HSE06+BSE predicts that 2H delafossite AuAlO2 has an index of refraction n at a wavelength of 589 nm accounting for electron-hole attraction of 3.325.

HSE06+BSE predicts that BaBi2ZrO6 (space group R-3) (1.5 GPa) has an index of refraction n at a wavelength of 589 nm accounting for electron-hole attraction of 2.356.